* Hf2ZrTiO8 (space group P-42m), niobium substituting for titanium, 1 in 4: PBEsol+U net spin moment of the cell 1 μB, largest spin moment on one atom 0.730 μB
* α-strontium metasilicate (space group C2/c), copper substituting for silicon (site 2 of 2), 1 in 6: GGA-PBEsol net spin moment of the cell 3 μB, largest spin moment on one atom 0.982 μB
* silica (SiO2) (space group P1), niobium substituting for silicon (site 2 of 4), 25% Nb: LDA net spin moment of the cell 1 μB
* wurtzite-stannite copper zinc silicon sulfide, tungsten substituting for silicon, 1 in 4: r²SCAN net spin moment of the cell 2 μB
* wurtz-stannite MgCu2SiS4, manganese substituting for copper, 1 in 8: r2SCAN+rVV10 net spin moment of the cell 4 μB, largest spin moment on one atom 3.635 μB
* La2FeSnO6 (space group R-3), neutral iron-on-lanthanum antisite, 40-atom cell: r²SCAN (remark: not the ground state) net spin moment of the cell 21 μB
* MgMoN2 (space group P63/mmc), yttrium substituting for magnesium, 1 in 8: MS0 (remark: doubtful) net spin moment of the cell 0.500 μB, largest spin moment on one atom 0.069 μB
* K3H2F (space group I4/mmm), oxygen substituting for fluorine, 1 in 9: GGA-PBEsol net spin moment of the cell 0.942 μB, largest spin moment on one atom 0.617 μB
* Ruddlesden-Popper Ba2ZrO4, strontium substituting for zirconium, 1 in 5: MS-PBEl net spin moment of the cell 2 μB, largest spin moment on one atom 0.376 μB
* Mg2AgInS4 (space group I-42m), bismuth substituting for sulfur, 12.5% Bi: GGA-PBEsol (remark: doubtful) net spin moment of the cell 0.244 μB, largest spin moment on one atom 0.068 μB
* Al7P3As4 (space group R3m), neutral aluminum monovacancy (site 5 of 7), 42-atom cell: rMS-RPBEl (remark: doubtful: the moment doesn't fit the electron count, so bands are partly filled on this k-mesh) net spin moment of the cell 1.673 μB, largest spin moment on one atom 0.294 μB
* delafossite copper indium oxide (space group R-3m), bismuth substituting for copper, 1 in 7: mBJ net spin moment of the cell 2 μB, largest spin moment on one atom 0.489 μB
* Ba2FeNbO6 (space group Fm-3m), Cl substituting for O, 1 in 24: r2SCAN+rVV10 (remark: not the ground state) net spin moment of the cell 19 μB, largest spin moment on one atom 3.971 μB
* trirutile Ta2VO6, cobalt substituting for vanadium, 1 in 4: GGA-PBEsol (remark: not the ground state; doubtful: the moment doesn't fit the electron count, so bands are partly filled on this k-mesh) net spin moment of the cell 10.35 μB, largest spin moment on one atom 2.048 μB
* Rb4In2S5 (space group P-1), nitrogen substituting for sulfur (site 3 of 5), 10% N: mTASK net spin moment of the cell 1 μB, largest spin moment on one atom 0.714 μB
* Ba2Ga4PSe7 (space group C222), close pair: r2SCAN+D3(BJ)-ATM net spin moment of the cell 2 μB, largest spin moment on one atom 0.450 μB
* Sc5AlN6 (space group Pmmm), neutral aluminum monovacancy, 48-atom cell: r²SCAN (remark: doubtful) net spin moment of the cell 0.359 μB, largest spin moment on one atom 0.075 μB
* Pb2VO2F5 (space group P-1), aluminum substituting for lead (site 1 of 2), 1 in 8: GGA-PBEsol net spin moment of the cell 1 μB, largest spin moment on one atom 0.652 μB
* pyrochlore lanthanum stannate, calcium substituting for lanthanum, 1 in 8: r²SCAN (remark: doubtful: the moment doesn't fit the electron count, so bands are partly filled on this k-mesh) net spin moment of the cell 0.691 μB, largest spin moment on one atom 0.087 μB
* Ca6GeO8 (space group Fm-3m), neutral calcium monovacancy, 30-atom cell: TASK net spin moment of the cell 2 μB, largest spin moment on one atom 0.336 μB
* Na2HgSnSe4 (space group I-4), Ag substituting for Hg, 1 in 4: PBEsol+D3 net spin moment of the cell 1 μB, largest spin moment on one atom 0.195 μB
* YSc4In2N7 (space group C2/m), Pb substituting for Sc (site 2 of 2), 1 in 8: r²SCAN net spin moment of the cell 1 μB, largest spin moment on one atom 0.187 μB
* TaCo7 (space group Fm-3m), neutral cobalt monovacancy (next to 12 Co), 32-atom cell: r²SCAN (remark: doubtful) net spin moment of the cell 37.16 μB
* Fr2LuAgBr6 (space group I4/mmm), sulfur substituting for bromine, 1 in 18: r²SCAN net spin moment of the cell 1 μB, largest spin moment on one atom 0.578 μB
* Mo3VS6Se2 (space group P-6m2), antimony substituting for molybdenum (site 2 of 2), 1 in 9: r²SCAN (remark: doubtful: the moment doesn't fit the electron count, so bands are partly filled on this k-mesh) net spin moment of the cell 3.307 μB, largest spin moment on one atom 1.065 μB
* NbMn2S6, oxygen substituting for sulfur (next to 1 Mn and 2 Nb) in a sheet, 1 in 18: GGA-PBEsol (remark: doubtful) net spin moment of the cell 14.91 μB
* As2SSe2 (space group C2/m), iodine substituting for selenium (3-fold site), 1 in 12: r2SCAN+D3(BJ) net spin moment of the cell 1 μB, largest spin moment on one atom 0.167 μB
* double perovskite Ca2FeSbO6, neutral helium interstitial, 40-atom cell: SOGGA (remark: not the ground state) net spin moment of the cell 20 μB, largest spin moment on one atom 3.978 μB
* TaVO5 (space group Pnma), carbon substituting for oxygen (site 3 of 4), 1 in 20: PBEsol+SOC net spin moment of the cell 2.001 μB, largest orbital moment on one atom, in size 0.007 μB
* Bi3Te2S (space group P-3m1), Ni substituting for Bi (next to 3 S), 1 in 18: optB88-vdW+U+SOC (remark: doubtful: the moment doesn't fit the electron count, so bands are partly filled on this k-mesh) net spin moment of the cell 1.7 μB, largest spin moment on one atom 1.507 μB, largest orbital moment on one atom, in size 0.153 μB
* Pt8Cu (space group I4/mmm), nickel substituting for platinum (next to 2 Cu and 10 Pt), 12.5% Ni: HSE (remark: doubtful) net spin moment of the cell 2.258 μB
* SrAl2Se4 (space group Cccm), tin substituting for aluminum, 1 in 16: GGA-PBEsol net spin moment of the cell 1 μB, largest spin moment on one atom 0.167 μB